Calculated properties

Formula & Symmetry & Case & Method & Result & experimental value \\
\hline
Zr₂TlC MAX phase & - & - & DFT-r2SCAN & density 8.93 g/cm³; energy above competing phases -63 meV/atom; cohesive energy 6.02 eV/atom; states at Fermi level 0.28 per eV per atom & density = 9.17 g/cm³ (M2AX (211 MAX phase), theoretical density from lattice parameters) \\
OsO2 & P42/mnm & - & DFT-r2SCAN & density 11.59 g/cm³; energy above competing phases -33 meV/atom; cohesive energy 5.65 eV/atom; states at Fermi level 0.35 per eV per atom & density = 11.37 g/cm³ (294.55 K, brown form), cohesive energy = 5.47 eV per atom (heats of formation) \\
MnGaAl & P4/nmm & - & DFT-r2SCAN & density 5.77 g/cm³; energy above competing phases 113 meV/atom; cohesive energy 3.34 eV/atom; states at Fermi level 0.32 per eV per atom & - \\
Ni2Al3 & I4/mmm & - & DFT-r2SCAN & density 5.28 g/cm³; energy above competing phases 109 meV/atom; cohesive energy 4.55 eV/atom; states at Fermi level 0.24 per eV per atom & Ni2Al3 (hexagonal, P-3m1): density = 4.76 g/cm³ \\
Lu₂Pd₂Sn & No. 127 & - & DFT-r2SCAN & density 10.91 g/cm³; energy above competing phases -8 meV/atom; cohesive energy 4.96 eV/atom; states at Fermi level 0.49 per eV per atom & - \\
CeRh4B4 & P42/nmc & - & DFT-r2SCAN & density 9.26 g/cm³; energy above competing phases 51 meV/atom; cohesive energy 6.21 eV/atom; states at Fermi level 0.61 per eV per atom & - \\
bcc SF₆ & - & - & DFT-r2SCAN & density 2.39 g/cm³; cohesive energy 3.09 eV/atom & SF6 (phase not stated): density = 2.863 g/cm³ (77.95 K) \\
ZrB4 & P4/mbm & no spin & r2SCAN+rVV10 & density 4.79 g/cm³; cohesive energy 6.66 eV/atom; states at Fermi level 0.198 per eV per atom & - \\
RuAsTe & No. 14 & - & DFT-r2SCAN & density 8.43 g/cm³; energy above competing phases -50 meV/atom; cohesive energy 4.29 eV/atom & density = 8.58 g/cm³ (arsenopyrite type, 298 K, X-ray density) \\
YAg₂ & No. 139 & - & r2SCAN+rVV10 & density 8.08 g/cm³; cohesive energy 3.87 eV/atom; states at Fermi level 0.379 per eV per atom & - \\
Zr₃RuO & No. 63 & - & DFT-r2SCAN & density 7.73 g/cm³; energy above competing phases 50 meV/atom; cohesive energy 6.67 eV/atom; states at Fermi level 0.49 per eV per atom & - \\
Mn₂Co₃Si & No. 65 & - & DFT-r2SCAN & density 7.82 g/cm³; energy above competing phases 59 meV/atom; cohesive energy 4.53 eV/atom; states at Fermi level 0.41 per eV per atom & - \\